| Crystal | Space group | Method | Volume per atom [A^3/atom] |
|---|---|---|---|
| AlZr | P4/nmm, tetragonal | PBEsol | 19.0 |